DFT results

1. Sn5Ge3O8 [#107]: TM calculated min. direct gap 0.671 eV
2. SrCaIrGaO6 [Cm], +1% uniaxial strain along [001]: SevenNet-l3i5 (machine-learned potential) strain energy per atom 0.702 meV atom⁻¹, σ_uniaxial (tensile > 0) 1.873 GPa
3. CrFe2Co [#119]: DFT-PBEsol (remark: doubtful) calculated band gap 0.00 eV
4. Mo2Se3Te [#160]: r²SCAN+rVV10 average volume per atom 21.8 Å³ per atom
5. HfZr3O8 [I-42m], -0.75% biaxial strain in the (100) plane: DFT-HSE06 (remark: doubtful: the differences between the cells may be largely numerical noise or rounding) lowest photon energy hν with α ≥ 10 μm⁻¹ 5.900 eV, extinction coefficient at 193 nm 0.466
6. InAsS2 [#166]: OFR2 average volume per atom 23.0 Å³ per atom
7. Mg3LuSc2N3O3 [#12]: HISS calculated band gap 2.55 eV
8. Ba3Nb2SnO9 [#164], +1% biaxial strain in the (10-10) plane: DFT-PBEsol DOS within ~0.4 eV of E_F 0.285 states/eV per atom, strain energy per atom 2.363 meV atom⁻¹, mean in-plane stress (negative in compression) 2.978 GPa
9. YRu4Si6 [#121]: MS0 formation enthalpy -0.42 eV per atom
10. BaPdSe3 [P63/mmc]: DFT-PBEsol DOS within ~0.2 eV of E_F 0.491 states/eV per atom, elastic stiffness constant C11 55.92 GPa, elastic stiffness constant C12 37.34 GPa, elastic stiffness constant C13 30.46 GPa, elastic stiffness constant C33 53.38 GPa, elastic stiffness constant C44 -13.79 GPa
11. Pd5Cu3 [#123], +1.5% shear strain between [100] and [001]: rVV10 DOS within ~0.2 eV of E_F 1.093 states/eV per atom
12. ScPb2TaO6 [#123], at 8 GPa: DFT-r2SCAN (V − V_0)/V_0 -4.091 %